| formula | symmetry | system | theory | remark | total (electronic + ionic) dielectric constant | lab value |
|---|---|---|---|---|---|---|
| fluorite MgF2 | Fm-3m | - | PBE | - | 12 | MgF2 (phase not stated): static permittivity 5.5 (radar frequency) |
| Al5NP3As | Imm2 | - | PBEsol | doubtful | 12 | - |
| KNa2AsO4 | I-42m | - | PBEsol | - | 7 | - |
| ScInN2 | R-3m | +2% (0001) biaxial strain | PBE | - | 63 | - |
| CsO | Immm | - | PBEsol | - | 8 | - |
| YAlN2 | Cm | in the InAlN2 lattice | PBE | - | 17 | - |
| cesium silver antimony chloride double perovskite | Fm-3m | +2% (110) biaxial strain, out-of-plane dimension fixed | PBEsol | - | 15 | - |
| Mg3CTe | Pm-3m | +0.8% (001) biaxial strain | PBEsol | doubtful | 29 | - |
| lithium hydride | Fm-3m | -3% (111) biaxial strain | PBEsol | - | 13 | unstrained LiH (Fm-3m): static permittivity 13.2 (298 K, lithium-6 isotope) |
| ScInAl2N4 | P3m1 | - | r2SCAN | - | 11 | - |
| LiCuS | P63/mmc | +3% (0001) biaxial strain, out-of-plane dimension fixed | PBE | doubtful | 52 | - |
| InAlN2 | P3m1 | - | LDA | doubtful | 10 | - |